Calculated properties

## rhodium platinum antimonide RhPt3Sb8 in R-3
r2SCAN results
volume per atom: 23 Å^3/atom

## mercury oxide HgO in P3_221, tellurium dopant on an oxygen site, 1 in 12
r2SCAN+D3(BJ) results
calculated largest spacing between adjacent energy levels near the Fermi level: 1.210 eV
calculated E_LUMO − E_HOMO: 1.210 eV
expt.: undoped HgO (Pnma): band gap 2.2 eV

## intermetallic BaPtAuBi2 in P2_1/m, (010) surface, 9.8 Å film
PBEsol results
surface formation energy: 0.6 J/m^2

## CaCoOS in Cmc2_1, neutral hydrogen interstitial, 32-atom cell, from the pure elements
r2SCAN+rVV10 results
remark: doubtful: it includes the strain energy of another functional's geometry
E_form: 0.8 eV

## intermetallic Mg3La3Au2In in P-62m, (10-10) surface, 6.5 Å film
r2SCAN results
E_vac − EF: 2.7 eV

## CaLa2Pt2PdSn3 in Amm2
vdW-DF2 results
density of states N(E) averaged over approximately EF ± 0.2 eV: 0.426 states/eV per atom

## Hf2Zr2CN3 in P3m1
LAK results
density of states N(E) averaged over approximately EF ± 0.4 eV: 0.237 states/eV per atom

## Mo2S2SeTe in P-6m2
HSE06+D3(BJ) results
calculated largest spacing between adjacent energy levels near the Fermi level: 0.610 eV
calculated E_LUMO − E_HOMO: 0.610 eV

## intermetallic CaMgYZn in P4mm, (110) surface, 7.6 Å film
HSE06 results
calculated E_gap: 0.0 eV

## intermetallic CrFe3Ir4 in I4/mmm, (100) surface, 3.7 Å film
r2SCAN results
remark: doubtful
E_vac − EF: 5.0 eV

## La2Y2Zn3Ga in R3m
HSE06 results
density of states N(E) averaged over approximately EF ± 0.4 eV: 0.719 states/eV per atom
shear modulus (VRH average): 34.49 GPa
VRH-averaged elastic modulus E: 85.58 GPa
highest zone-center phonon frequency of the computed cell: 142.3 cm-1
Hill-averaged Poisson ratio: 0.241
polycrystalline longitudinal sound velocity: 4.121 km s⁻¹

## lithium manganese fluoride LiMnF4 in P2_1/c, (010) surface, 9.3 Å film
LDA+U results
remark: doubtful: it includes the strain energy of another functional's geometry
surface formation energy: 0.7 J/m^2

## intermetallic Ti5Co6Cu in Immm, (001) surface, 12.1 Å film
r2SCAN results
E_vac − EF: 4.5 eV

## vacancy-ordered double perovskite Rb2PdBr6, (110) surface, 7.3 Å film
PBEsol results
E_vac − E_CBM: 5.5 eV

## intermetallic Ba2Ag in P-3m1, (10-10) surface, 4.1 Å film
TM results
remark: doubtful: it includes the strain energy of another functional's geometry
surface formation energy: 0.5 J/m^2

## In3Al2N2P3 in R3m, (11-20) surface, 3.8 Å film
rMS-RPBEl results
ionization potential (IP): 5.5 eV

## Fe5Si2Ge in I4/mmm
mBEEF results
remark: doubtful: it includes the strain energy of another functional's geometry
energy of mixing ΔE_mix (reference states: Fe5Si3 and Fe5Ge3, both in space group Im-3m): 4.028 meV/atom

## magnesium beryllium cadmium telluride MgBeCd2Te4 in Cm, (010) surface, 6.6 Å film
PET-OMat-S (machine-learned potential) results
surface formation energy: 0.2 J/m^2

## LaRhAsO in P4/nmm
PBEsol results
softest optical mode frequency at q = 0 (negative if unstable): 66.52 cm-1

## SrGeTeO6 in P312, (11-20) surface, 5.1 Å film
HSE12s results
E_vac − E_CBM: 3.2 eV

## intermetallic Hf6Fe5Ni in C2/m, osmium dopant on an iron site (site 2 of 3), 1 in 10
HSE06 results
density of states N(E) averaged over approximately EF ± 0.4 eV: 0.357 states/eV per atom

## C15 TiCo2 in Fd-3m, lead dopant on a titanium site, 1 in 8
LDA+SOC results
remark: doubtful: it includes the strain energy of another functional's geometry
substitution energy: 2.1 eV

## Rb2PdF2Cl2 in Pmm2, K substituting for Rb (site 2 of 2), 1 in 8
DD-r2SCANH results
calculated E_LUMO − E_HOMO: 5.974 eV

## intermetallic ZrAgAl in Cmcm, (001) surface, 10.8 Å film
HSE06 results
density of states N(E) averaged over approximately EF ± 0.2 eV: 0.428 states/eV per atom